DFT results

r2SCAN run on InN (indium nitride) (P6_3mc), cleavage fracture on (10-10) planes, wurtzite, cleaved across the 2.05 Å interlayer spacing, mixed In/N termination on both faces finished: number of broken bonds per unit area = 9.9 per nm², longitudinal stiffness coefficient C_nnnn along the plane normal n = 223 GPa
r2SCAN run on ZnTe (zinc telluride) (F-43m), cleavage fracture on (110) planes, cleaved between atomic layers 2.16 Å apart, each surface terminated by both Zn and Te finished: number of broken bonds per unit area = 7.6 per nm², longitudinal stiffness coefficient C_nnnn along the plane normal n = 89 GPa
r2SCAN run on HfO2 (hafnium oxide) (P4_2/nmc), cleavage fracture on (100) planes, tetragonal phase, slab split between planes separated by 1.79 Å, each face exposing both Hf and O finished: number of broken bonds per unit area = 21.6 per nm², longitudinal stiffness coefficient C_nnnn along the plane normal n = 407 GPa
r2SCAN run on Sc (P63/mmc), cleavage on the (01-12) plane, cut between atomic planes 1.29 Å apart (remark: a lower, probably false magnetic state was set aside) finished: number of broken bonds per unit area = 38.7 per nm², longitudinal stiffness coefficient C_nnnn along the plane normal n = 87 GPa
r2SCAN run on TaN (tantalum nitride) (P-6m2), cleavage fracture on (10-11) planes, WC-type, cleaved between atomic layers 1.59 Å apart to give Ta- and N-terminated surfaces finished: number of broken bonds per unit area = 26.6 per nm², longitudinal stiffness coefficient C_nnnn along the plane normal n = 702 GPa
r2SCAN run on RuTi (Pm-3m), cleavage fracture on (110) planes, cleaved between atomic layers 2.17 Å apart, each surface terminated by both Ru and Ti finished: number of broken bonds per unit area = 60.2 per nm², longitudinal stiffness coefficient C_nnnn along the plane normal n = 379 GPa
r2SCAN run on Bi (R-3m), cleavage on the (11-20) plane, A7 structure, cut between atomic planes 2.27 Å apart finished: number of broken bonds per unit area = 12.3 per nm², longitudinal stiffness coefficient C_nnnn along the plane normal n = 71 GPa